DFT results

According to hybrid DFT (HSE06), TiNbRu3Ga (Amm2) (+1.5% uniaxial strain along [001]) has an electronic density of states near the Fermi level (within about 0.2 eV) of 0.105 states/eV per atom, an E_strain of 3.197 meV atom⁻¹ and a uniaxial stress (+ tensile, − compressive) of 4.733 GPa.
According to optB86b-vdW, La2ScSn2 (Immm) (on the lattice of La2ScGe2) has an electronic density of states near the Fermi level (within about 0.2 eV) of 0.959 states/eV per atom.
According to DFT-PBEsol, YTiZr (P3m1) (on the lattice of YScZr) has an electronic density of states near the Fermi level (within about 0.2 eV) of 1.827 states/eV per atom, an average Fermi velocity of 2.200 10⁵ m/s, an orientationally averaged unscreened plasma frequency of 3.451 eV, an in-plane Drude plasma frequency of 3.647 eV, a ħω_p,c of 3.021 eV and a mean ρ_0 × λ over crystal directions of 10.81 10⁻¹⁶ Ω m².
According to OFR2, Pb2AsI (R-3m) has an electronic density of states near the Fermi level (within about 0.2 eV) of 0.045 states/eV per atom.
At the r2SCAN+D3(BJ) level, Pb2NH (P-3m1) shows an electronic density of states near the Fermi level (within about 0.2 eV) of 0.221 states/eV per atom and an average Fermi velocity of 6.101 10⁵ m/s.
According to optPBE-vdW, TaW2Cr (Imm2) has an electronic density of states near the Fermi level (within about 0.2 eV) of 0.452 states/eV per atom and an average Fermi velocity of 6.384 10⁵ m/s.
At the DFT-PBEsol level, VCo3Al2 (P4/mmm) shows an electronic density of states near the Fermi level (within about 0.2 eV) of 0.732 states/eV per atom, a spin polarization near E_F of 65.53 %, a modulus of rigidity (Hill average) of 90.13 GPa, an isotropic Young's modulus in the Voigt–Reuss–Hill (VRH) scheme of 234.7 GPa, a C11 of 253.6 GPa and a C12 of 159.5 GPa.
According to DFT-PBEsol, HfAuZn2 (F-43m) has an electronic density of states near the Fermi level (within about 0.2 eV) of 0.328 states/eV per atom and an average Fermi velocity of 7.128 10⁵ m/s.